Simulation summary

compound & symmetry & functional & inverse absorption coefficient α⁻¹ at 30.4 nm from time-dependent density functional theory [nm] & inverse absorption coefficient α⁻¹ at 58.4 nm from time-dependent density functional theory [nm] & reflectance at a wavelength of 30.4 nm from time-dependent density functional theory [%] & reflectance at a wavelength of 58.4 nm from time-dependent density functional theory [%] \\
\hline
CoGaAl2 & Cmcm & r2SCAN meta-GGA & 43.2 & 30.7 & 0.23 & 5.2 \\
MoRe3B4 & P-3m1, trigonal & r2SCAN meta-GGA & 26.1 & 4.9 & 0.50 & 48.6 \\
Be2Si8C9 & P-4m2, tetragonal & r2SCAN meta-GGA & 50.8 & 9.8 & 0.85 & 44.2 \\